NiIr7 [Fm-3m], (110) surface | r2SCAN | vacuum work function: 5.03 eV
orthorhombic NiPt intermetallic [Pmma], (100) surface | r2SCAN | vacuum work function: 5.01 eV
orthorhombic Fe4CoB3 (iron cobalt boride) [Cmcm], (111) surface | r2SCAN | vacuum work function: 5.03 eV
rhombohedral Fe7CoRh6 intermetallic [R-3], (11-20) surface | r2SCAN | vacuum work function: 4.40 eV
monoclinic BaTi2Te4 (barium titanium telluride) [C2/m], (201) surface | r2SCAN | vacuum work function: 4.74 eV
Tb2OI2 [R-3m], (0001) surface | r²SCAN+rVV10 | vacuum work function: 3.40 eV
orthorhombic TiCu2Au intermetallic [Pmmn], (001) surface | r2SCAN | vacuum work function: 4.45 eV
MAB phase Mn2AlB2 [Cmmm], (151) surface | r2SCAN | vacuum work function: 4.54 eV
potassium electro-sodalite (K4Al3Si3O12), (110) surface | r2SCAN | vacuum work function: 2.08 eV
orthorhombic HfMnSi (hafnium manganese silicide) [Pnma], (101) surface | r2SCAN | vacuum work function: 3.76 eV
orthorhombic Ni2Th7N5 (nickel thorium nitride) [Cmmm], (101) surface, no spin | r2SCAN | vacuum work function: 2.60 eV
C38-type MnAlGe, (100) surface | r2SCAN | vacuum work function: 4.60 eV